Relaxed structures from a DFT study of these cases:
- the reaction Ag* + Cl* + H(Me2amd)(g) → Ag(Me2amd)* + HCl(g) (Me2amd = N,N'-dimethylacetamidinate) at a top Ag atom (originally bonded to 4 Cl) on AgCl(100)
- the reaction Ag(Me2amd)* → Ag vacancy + Ag(Me2amd)(g) (Me2amd = N,N'-dimethylacetamidinate) at a top Ag atom (originally bonded to 4 Cl) on AgCl(100)
- the reaction Ag* + Cl* → Ag vacancy + AgCl(g) at a top Ag atom (originally bonded to 4 Cl) on AgCl(100)
- the reaction Ag* + Cl* + H(Me2amd)(g) → Ag vacancy + Ag(Me2amd)(g) + HCl(g) (Me2amd = N,N'-dimethylacetamidinate) at a top Ag atom (originally bonded to 4 Cl) on AgCl(100)
- the etch reaction AgCl(s) + H(Me2amd)(g) → Ag(Me2amd)(g) + HCl(g) (Me2amd = N,N'-dimethylacetamidinate) of bulk AgCl (Fm-3m)
- a top Ag atom (originally bonded to 4 Cl) carrying 1 Me2amd (the surface has 1 Cl fewer; Me2amd = N,N'-dimethylacetamidinate) on AgCl(100)

They can include metastable forms and reference structures, such as a clean host or a free molecule. Learned potentials proposed many of the starting structures, and made any amorphous part.

A slab (Ag48C4Cl47H9N2), relaxed in r2SCAN+rVV10 with the first 24 atoms held:
110
Lattice="14.0213 0 0 5.3928 12.9428 0 0 0 27.5" pbc="T T F"
Cl 13.381 0.359 6.003
Cl 8.549 1.81 6.003
Cl 2.591 2.523 6
Cl 11.781 3.973 6.004
Cl 5.829 4.673 6.002
Cl 15.015 6.129 6.002
Cl 9.067 6.83 6.003
Cl 4.235 8.28 6.004
Cl 12.298 8.995 6
Cl 7.466 10.445 6.003
Cl 15.536 11.145 6.001
Cl 10.701 12.6 6.002
Ag 2.151 0.053 6.426
Ag 11.001 1.276 6.421
Ag 5.385 2.205 6.422
Ag 14.23 3.431 6.425
Ag 8.618 4.361 6.425
Ag 3.445 5.585 6.424
Ag 11.858 6.525 6.427
Ag 6.687 7.746 6.421
Ag 15.091 8.678 6.423
Ag 9.914 9.901 6.424
Ag 18.325 10.831 6.424
Ag 13.153 12.059 6.423
Ag 0.047 0.024 8.613
Ag 7.571 9.696 8.63
Ag 8.639 1.077 8.677
Ag 3.237 2.198 8.683
Ag 11.861 3.258 8.732
Ag 6.516 4.319 8.676
Ag 15.116 5.379 8.684
Ag 9.756 6.464 8.724
Ag 4.335 7.516 8.669
Ag 12.984 8.666 8.661
Ag 16.206 10.815 8.663
Ag 10.813 11.822 8.686
Cl 11.273 0.575 9.03
Cl 6.018 1.678 8.997
Cl 14.506 2.722 9.025
Cl 3.797 4.825 9.035
Cl 12.438 5.97 9.015
Cl 7.02 6.94 9.029
Cl 15.689 8.106 8.973
Cl 10.228 9.114 9.015
Cl 4.901 10.247 8.966
Cl 13.454 11.367 9.04
Cl 8.212 12.47 8.959
Cl 9.208 3.807 9.073
Cl 0.068 0.001 11.319
Cl 12.958 8.711 11.436
Cl 7.549 9.75 11.366
Cl 16.183 10.799 11.42
Cl 3.217 2.194 11.484
Cl 15.066 5.399 11.483
Cl 4.292 7.5 11.463
Cl 10.761 11.858 11.508
Cl 8.613 1.127 11.591
Cl 11.882 3.29 11.612
Cl 6.514 4.297 11.632
Cl 9.788 6.465 11.617
Ag 5.855 1.577 11.71
Ag 15.665 8.123 11.729
Ag 4.869 10.259 11.712
Ag 11.346 0.488 11.798
Ag 6.983 7.054 11.781
Ag 8.099 12.424 11.762
Ag 14.506 2.65 11.924
Ag 9.243 3.81 11.914
Ag 3.711 4.84 11.896
Ag 12.495 6.019 11.862
Ag 10.204 9.146 11.86
Ag 13.47 11.3 11.916
Ag 0.649 0.279 13.984
Ag 8.818 1.698 14.014
Ag 7.183 4.14 14.017
Ag 8.237 10.077 13.988
Ag 15.743 5.609 14.134
Ag 4.854 7.712 14.126
Ag 13.097 8.085 14.077
Ag 16.545 11.053 14.142
Ag 11.445 11.941 14.148
Ag 3.637 2.471 14.184
Ag 11.105 3.241 14.191
Ag 9.473 5.707 14.217
Cl 12.241 0.806 14.274
Cl 7.636 7.646 14.305
Cl 15.611 8.097 14.449
Cl 4.899 10.235 14.39
Cl 5.987 1.562 14.506
Cl 15.237 3.163 14.489
Cl 4.514 5.213 14.499
Cl 10.956 9.462 14.475
Cl 14.174 11.865 14.452
Cl 12.036 5.654 14.589
Cl 8.353 12.512 14.564
N 9.523 2.536 15.923
N 8.193 4.46 15.932
H 10.365 0.635 16.111
H 6.735 5.941 16.129
C 8.936 3.55 16.557
C 10.147 1.49 16.742
C 7.453 5.422 16.757
H 11.094 1.815 17.186
H 8.104 6.183 17.2
H 9.475 1.154 17.536
H 6.896 4.919 17.552
C 9.125 3.674 18.048
H 10.076 3.253 18.36
H 9.08 4.712 18.363
H 8.333 3.132 18.573

A slab (Ag48C4Cl47H9N2), relaxed in r2SCAN+rVV10 with the first 24 atoms held:
110
Lattice="14.0213 0 0 5.3928 12.9428 0 0 0 27.5" pbc="T T F"
Cl 13.381 0.359 6.003
Cl 8.549 1.81 6.003
Cl 2.591 2.523 6
Cl 11.781 3.973 6.004
Cl 5.829 4.673 6.002
Cl 15.015 6.129 6.002
Cl 9.067 6.83 6.003
Cl 4.235 8.28 6.004
Cl 12.298 8.995 6
Cl 7.466 10.445 6.003
Cl 15.536 11.145 6.001
Cl 10.701 12.6 6.002
Ag 2.151 0.053 6.426
Ag 11.001 1.276 6.421
Ag 5.385 2.205 6.422
Ag 14.23 3.431 6.425
Ag 8.618 4.361 6.425
Ag 3.445 5.585 6.424
Ag 11.858 6.525 6.427
Ag 6.687 7.746 6.421
Ag 15.091 8.678 6.423
Ag 9.914 9.901 6.424
Ag 18.325 10.831 6.424
Ag 13.153 12.059 6.423
Ag 12.941 8.606 8.629
Ag 10.746 11.83 8.615
Ag 8.59 1.064 8.667
Ag 3.212 2.172 8.737
Ag 11.812 3.216 8.668
Ag 6.467 4.305 8.677
Ag 15.088 5.348 8.725
Ag 9.735 6.429 8.687
Ag 4.293 7.513 8.677
Ag 7.508 9.724 8.688
Ag 16.2 10.758 8.668
Ag 5.401 12.927 8.685
Cl 11.29 0.504 8.971
Cl 5.917 1.68 9.03
Cl 14.511 2.684 9.014
Cl 9.138 3.816 9.043
Cl 12.46 5.929 9.016
Cl 6.921 6.956 8.995
Cl 15.701 8.056 9.028
Cl 10.133 9.083 8.957
Cl 4.87 10.22 9.035
Cl 13.462 11.282 8.964
Cl 8.089 12.469 9.026
Cl 3.73 4.83 9.073
Cl 10.756 11.8 11.324
Cl 8.612 1.079 11.425
Cl 11.781 3.253 11.444
Cl 12.901 8.65 11.364
Cl 14.03 0.04 11.483
Cl 9.725 6.491 11.506
Cl 7.517 9.74 11.487
Cl 16.23 10.79 11.461
Cl 3.176 2.17 11.619
Cl 6.432 4.352 11.594
Cl 15.072 5.318 11.618
Cl 4.312 7.507 11.632
Ag 11.283 0.527 11.727
Ag 7.078 7.067 11.708
Ag 13.463 11.316 11.716
Ag 5.965 1.579 11.785
Ag 15.606 8.133 11.773
Ag 10.218 9.166 11.758
Ag 14.447 2.651 11.869
Ag 9.194 3.775 11.917
Ag 3.713 4.806 11.916
Ag 12.44 5.964 11.863
Ag 4.89 10.305 11.894
Ag 8.156 12.441 11.924
Ag 5.832 4.395 14.02
Ag 4.207 6.837 14.02
Ag 12.346 8.138 13.991
Ag 10.308 11.4 14.007
Ag 12.314 2.898 14.085
Ag 15.834 10.365 14.133
Ag 18.98 12.448 14.135
Ag 8.262 0.858 14.154
Ag 3.528 2.879 14.195
Ag 15.9 5.327 14.222
Ag 9.386 5.901 14.151
Ag 7.123 9.48 14.196
Cl 5.35 0.902 14.273
Cl 14.822 7.767 14.301
Cl 11.338 0.578 14.448
Cl 13.489 11.294 14.395
Cl 8.406 3.36 14.458
Cl 11.86 5.402 14.482
Cl 7.051 6.96 14.497
Cl 4.248 9.718 14.498
Cl 7.414 11.98 14.493
Cl 14.963 2.943 14.598
Cl 10.06 8.99 14.554
N 4.788 4.068 15.931
N 3.525 6.037 15.937
H 6.211 2.554 16.121
H 16.738 7.952 16.128
C 4.079 5.002 16.564
C 5.509 3.088 16.752
C 16.944 7.093 16.759
H 4.842 2.343 17.197
H 15.993 6.785 17.205
H 6.08 3.577 17.545
H 3.602 7.418 17.551
C 3.895 4.88 18.056
H 3.908 3.84 18.369
H 2.961 5.331 18.376
H 4.709 5.394 18.576

A slab (Ag48C4Cl47H9N2), relaxed in r2SCAN+rVV10 with the first 24 atoms held:
110
Lattice="14.0213 0 0 5.3928 12.9428 0 0 0 27.5" pbc="T T F"
Cl 13.381 0.359 6.003
Cl 8.549 1.81 6.003
Cl 2.591 2.523 6
Cl 11.781 3.973 6.004
Cl 5.829 4.673 6.002
Cl 15.015 6.129 6.002
Cl 9.067 6.83 6.003
Cl 4.235 8.28 6.004
Cl 12.298 8.995 6
Cl 7.466 10.445 6.003
Cl 15.536 11.145 6.001
Cl 10.701 12.6 6.002
Ag 2.151 0.053 6.426
Ag 11.001 1.276 6.421
Ag 5.385 2.205 6.422
Ag 14.23 3.431 6.425
Ag 8.618 4.361 6.425
Ag 3.445 5.585 6.424
Ag 11.858 6.525 6.427
Ag 6.687 7.746 6.421
Ag 15.091 8.678 6.423
Ag 9.914 9.901 6.424
Ag 18.325 10.831 6.424
Ag 13.153 12.059 6.423
Ag 15.12 5.401 8.635
Ag 12.949 8.638 8.648
Ag 10.748 11.829 8.638
Ag 14.04 0.049 8.677
Ag 8.625 1.05 8.731
Ag 3.254 2.191 8.653
Ag 11.851 3.215 8.731
Ag 6.525 4.304 8.661
Ag 9.726 6.421 8.658
Ag 4.286 7.551 8.667
Ag 7.538 9.714 8.674
Ag 16.178 10.821 8.684
Cl 11.281 0.554 9.028
Cl 6 1.678 9.02
Cl 14.516 2.732 9.022
Cl 3.836 4.855 9.014
Cl 12.388 5.927 9.024
Cl 6.999 6.95 8.994
Cl 15.652 8.143 9
Cl 10.168 9.064 9
Cl 4.89 10.278 8.983
Cl 13.422 11.335 9.014
Cl 8.109 12.454 8.999
Cl 9.192 3.789 9.091
Cl 3.252 2.221 11.409
Cl 15.152 5.456 11.373
Cl 12.893 8.647 11.4
Cl 10.71 11.833 11.373
Cl 14.029 0.069 11.451
Cl 4.273 7.609 11.458
Cl 7.522 9.75 11.465
Cl 16.128 10.828 11.46
Cl 8.617 1.063 11.598
Cl 11.873 3.235 11.606
Cl 6.509 4.351 11.628
Cl 9.664 6.443 11.615
Ag 6.94 7.112 11.712
Ag 4.829 10.3 11.73
Ag 5.881 1.588 11.792
Ag 3.76 4.922 11.831
Ag 12.443 5.972 11.788
Ag 10.196 9.2 11.818
Ag 11.378 0.474 11.887
Ag 14.562 2.794 11.883
Ag 9.227 3.679 11.916
Ag 15.561 8.174 11.871
Ag 13.396 11.359 11.889
Ag 8.048 12.501 11.863
Ag 3.731 1.537 14.004
Ag 7.14 4.156 13.993
Ag 15.678 4.725 13.963
Ag 9.564 5.802 13.988
Ag 13.3 7.927 14.008
Ag 11.171 11.065 13.968
Ag 4.5 6.987 14.086
Ag 7.909 9.368 14.132
Ag 16.33 10.277 14.139
Ag 8.668 1.842 14.23
Ag 11.12 3.508 14.231
Ag 5.726 12.652 14.156
Cl 6.225 0.713 14.337
Cl 13.109 5.334 14.334
Cl 1.134 2.078 14.439
Cl 10.603 8.522 14.439
Cl 4.799 10.343 14.43
Cl 13.833 10.497 14.437
Cl 11.062 0.949 14.504
Cl 4.231 4.228 14.457
Cl 6.984 7.054 14.535
Cl 16.064 7.46 14.47
Cl 8.484 11.802 14.468
N 7.911 3.54 15.924
N 9.855 4.841 15.918
H 6.013 2.693 16.108
H 11.353 6.284 16.096
C 8.934 4.117 16.551
C 6.861 2.927 16.744
C 10.82 5.586 16.735
H 7.184 1.988 17.207
H 11.57 4.935 17.196
H 6.514 3.61 17.524
H 10.318 6.164 17.515
C 9.056 3.944 18.044
H 8.621 3.004 18.368
H 10.094 3.977 18.359
H 8.526 4.752 18.558

A slab (Ag48C4Cl47H9N2), relaxed in r2SCAN+rVV10 with the first 24 atoms held:
110
Lattice="14.0213 0 0 5.3928 12.9428 0 0 0 27.5" pbc="T T F"
Cl 13.381 0.359 6.003
Cl 8.549 1.81 6.003
Cl 2.591 2.523 6
Cl 11.781 3.973 6.004
Cl 5.829 4.673 6.002
Cl 15.015 6.129 6.002
Cl 9.067 6.83 6.003
Cl 4.235 8.28 6.004
Cl 12.298 8.995 6
Cl 7.466 10.445 6.003
Cl 15.536 11.145 6.001
Cl 10.701 12.6 6.002
Ag 2.151 0.053 6.426
Ag 11.001 1.276 6.421
Ag 5.385 2.205 6.422
Ag 14.23 3.431 6.425
Ag 8.618 4.361 6.425
Ag 3.445 5.585 6.424
Ag 11.858 6.525 6.427
Ag 6.687 7.746 6.421
Ag 15.091 8.678 6.423
Ag 9.914 9.901 6.424
Ag 18.325 10.831 6.424
Ag 13.153 12.059 6.423
Ag 0.037 0.015 8.643
Ag 11.943 3.205 8.644
Ag 4.332 7.547 8.64
Ag 8.654 1.044 8.713
Ag 3.29 2.185 8.681
Ag 15.113 5.401 8.681
Ag 9.778 6.515 8.717
Ag 12.961 8.641 8.695
Ag 7.546 9.712 8.691
Ag 16.219 10.806 8.658
Ag 10.807 11.869 8.682
Ag 6.514 4.356 8.783
Cl 9.283 3.782 8.945
Cl 11.273 0.57 9.045
Cl 6.07 1.73 9.008
Cl 14.557 2.707 9.021
Cl 3.801 4.834 9.033
Cl 12.417 5.934 9.039
Cl 7.056 6.94 9.039
Cl 15.657 8.114 8.977
Cl 10.209 9.158 9.019
Cl 4.912 10.277 8.984
Cl 13.449 11.353 9.022
Cl 8.189 12.467 8.973
Cl 0.032 0.013 11.373
Cl 4.288 7.604 11.378
Cl 16.155 10.81 11.407
Cl 3.275 2.184 11.481
Ag 9.286 3.935 11.54
Cl 15.104 5.412 11.46
Cl 12.97 8.717 11.47
Cl 7.534 9.748 11.474
Cl 10.782 11.907 11.477
Cl 11.918 3.206 11.58
Cl 9.823 6.527 11.635
Cl 8.653 1.146 11.7
Ag 5.888 1.639 11.745
Ag 14.621 2.692 11.809
Cl 6.594 4.336 11.784
Ag 3.846 4.895 11.788
Ag 6.97 7.062 11.796
Ag 15.68 8.11 11.804
Ag 10.21 9.219 11.828
Ag 13.452 11.359 11.845
Ag 8.103 12.456 11.782
Ag 11.339 0.503 11.887
Ag 12.538 6.04 11.906
Ag 4.841 10.322 11.863
Ag 7.942 2.704 13.678
Ag 10.969 2.907 13.831
Ag 4.82 6.962 14.026
Ag 16.356 10.095 14.02
Ag 5.814 12.351 14.033
Ag 9.349 5.355 14.067
Ag 14.859 5.094 14.171
Ag 12.738 8.09 14.155
Ag 7.789 9.655 14.21
Ag 11.237 11.805 14.198
Ag 3.244 2.083 14.252
Cl 3.615 4.824 14.434
Cl 7.494 7.131 14.447
Cl 4.885 9.5 14.445
Cl 17.387 12.668 14.361
Cl 5.737 1.387 14.52
Cl 14.72 2.517 14.453
Cl 11.982 5.481 14.526
Cl 15.216 7.72 14.469
Cl 10.606 9.361 14.502
Cl 13.94 11.412 14.504
Cl 8.226 12.163 14.538
Ag 9.518 0.675 14.91
H 6.395 4.493 15.363
N 8.327 3.743 15.597
N 10.288 2.543 15.918
H 12.151 1.662 16.23
C 7.095 4.293 16.172
C 9.29 3.307 16.396
H 7.263 5.238 16.695
C 11.461 2.308 16.768
H 6.621 3.576 16.848
H 11.983 3.244 16.991
H 11.199 1.813 17.707
C 9.309 3.664 17.854
H 10.228 4.208 18.081
H 8.462 4.275 18.14
H 9.317 2.76 18.465

A molecule (AgC4H9N2), relaxed in r2SCAN+rVV10:
16
AgC4H9N2
Ag -0.035 1.87 2.184
N 1.018 0.247 1.032
C 2.19 -0.584 0.93
C 0.007 0.154 0.181
C -0.001 -0.815 -0.971
N -1.027 0.959 0.384
C -2.169 0.939 -0.492
H 1.969 -1.657 1.016
H 2.747 -0.434 -0.006
H 2.869 -0.333 1.745
H -0.184 -0.285 -1.907
H 0.932 -1.366 -1.057
H -0.818 -1.531 -0.85
H -2.656 -0.045 -0.545
H -1.929 1.239 -1.523
H -2.913 1.644 -0.121
